| Formula | Space group | System | Theory | Remark | Result |
|---|---|---|---|---|---|
| monoclinic ReCoSr2O6 | P21/c | N_O (site 1 of 3), 1 of 24 replaced | r2SCAN+rVV10 | not the ground state | calculated gap between filled and empty levels 0.000 eV |
| tetragonal FeMnZrP2 | I-4m2 | Hf_Zr, 1 of 5 replaced | DFT (PBEsol) | - | density of states within about 0.4 eV of the Fermi level 0.648 states/eV per atom |
| SrMgPd2 | R-3m | (11-20) surface, 4.5 Å film | DFT-LDA | doubtful: it includes the strain energy of another functional's geometry | surface energy 1.1 J/m2 |
| orthorhombic Sn2Sr3O7 | Cmcm | As_O (site 1 of 4), 1 of 28 replaced | AM05 | - | net spin moment of the cell 1.002 μB; largest spin moment on one atom 0.345 μB |